First-principles data

Task: estimate the r²SCAN ΔSCF result for a hydroxyl's O at interstitial H (charge +1) in amorphous In-Ga-O with In:Ga = 1:2 (remark: a learned potential made the glass; some sites include a lasting rearrangement of the glass).
Answer: 1σ scatter in ΔE_B(O 1s) over 8 sites 0.33 eV

Task: estimate the HSE06 ΔSCF on r²SCAN geometries result for the O atom (of those within 4 Å) whose 1s level changes most at an O vacancy (charge +2) in amorphous In-Ga-Zn-O (In:Ga:Zn = 1:3:6) (remark: not checked against measurements; a learned potential made the glass; some sites aren't minima in HSE06; some sites include a lasting rearrangement of the glass).
Answer: 1σ scatter in ΔE_B(O 1s) over 17 sites 0.49 eV

Task: estimate the HSE06 ΔSCF on r²SCAN geometries result for a hydroxyl's O at interstitial H (charge -1; with two electrons trapped on metals) in amorphous In-Ga-Zn-O (In:Ga:Zn = 4:2:3) (remark: a learned potential made the glass; most sites may ionize in a larger cell; some sites include a lasting rearrangement of the glass; most sites are probably less stable than at charge +1).
Answer: 1σ scatter in ΔE_B(O 1s) over 23 sites 0.40 eV

Q: What does HSE06 ΔSCF on r²SCAN geometries give for a hydroxyl's O at an O vacancy holding two H (charge +2) in amorphous In-Ga-Zn-O (In:Ga:Zn = 2:1:2) (remark: a learned potential made the glass; some sites aren't minima in HSE06)?
A: The 1σ scatter in ΔE_B(O 1s) over 4 sites is 0.31 eV.

Q: What does r²SCAN ΔSCF give for a hydroxyl's O at interstitial H (charge -1; with two electrons trapped on metals) in amorphous In-Ga-Zn-O (In:Ga:Zn = 2:1:3) (remark: a learned potential made the glass; most sites may ionize in a larger cell; most sites include a lasting rearrangement of the glass; most sites are probably less stable than at charge +1)?
A: The 1σ scatter in ΔE_B(O 1s) over 8 sites is 0.46 eV.

Task: estimate the LAK ΔSCF on r²SCAN geometries result for the O atom (of those within 4 Å) whose 1s level changes most at an O vacancy holding one H (charge -1; with two electrons trapped on metals) in amorphous In-Ga-Zn oxide (In:Ga:Zn = 2:3:1) (remark: not checked against measurements; a learned potential made the glass; most sites may ionize in a larger cell; some sites include a lasting rearrangement of the glass; most sites are probably less stable than at charge +1).
Answer: 1σ scatter in ΔE_B(O 1s) over 6 sites 0.53 eV

Task: estimate the HSE06 ΔSCF on r²SCAN geometries result for the O atom (of those within 4 Å) whose 1s level changes most at an O vacancy holding one H (charge -1; with two electrons trapped on metals) in low-density amorphous InGaZnO₄ (5.53 g/cm³) (remark: not checked against measurements; a learned potential made the glass; some sites may ionize in a larger cell; some sites aren't minima in HSE06; some sites include a lasting rearrangement of the glass; most sites are probably less stable than at charge +1).
Answer: 1σ scatter in ΔE_B(O 1s) over 24 sites 0.60 eV

Q: What does r²SCAN ΔSCF give for the O atom (of those within 4 Å) whose 1s level changes most at interstitial H (charge -1) in amorphous In-Ga-Zn-O (In:Ga:Zn = 3:2:1) (remark: not checked against measurements; a learned potential made the glass; some sites aren't minima in HSE06; some sites include a lasting rearrangement of the glass; most sites probably have a lower form)?
A: The 1σ scatter in ΔE_B(O 1s) over 7 sites is 0.50 eV.

Task: estimate the HSE06 ΔSCF on r²SCAN geometries result for the O atom (of those within 4 Å) whose 1s level changes most at an O vacancy (charge +2) in amorphous In-Ga-Zn-O (In:Ga:Zn = 10:1:1) (remark: not checked against measurements; a learned potential made the glass; some sites aren't minima in HSE06; some sites include a lasting rearrangement of the glass).
Answer: 1σ scatter in ΔE_B(O 1s) over 16 sites 0.36 eV

Q: What does r²SCAN ΔSCF give for the O atom (of those within 4 Å) whose 1s level changes most at an O vacancy holding one H (charge +1) in amorphous Ga-Zn-O with Ga:Zn = 1:2 (remark: not checked against measurements; a learned potential made the glass; some sites include a lasting rearrangement of the glass)?
A: The 1σ scatter in ΔE_B(O 1s) over 5 sites is 0.29 eV.

Q: What does HSE06 ΔSCF on r²SCAN geometries give for a hydroxyl's O at interstitial H (charge +1) in Ga₂O₃ in the amorphous state (remark: a learned potential made the glass; some sites include a lasting rearrangement of the glass)?
A: The 1σ scatter in ΔE_B(O 1s) over 16 sites is 0.37 eV.

Q: What does r²SCAN ΔSCF give for the O atom (of those within 4 Å) whose 1s level changes most at an O vacancy holding one H (charge +1) in amorphous Ga-Zn-O with Ga:Zn = 2:1 (remark: not checked against measurements; a learned potential made the glass; some sites include a lasting rearrangement of the glass)?
A: The 1σ scatter in ΔE_B(O 1s) over 6 sites is 0.70 eV.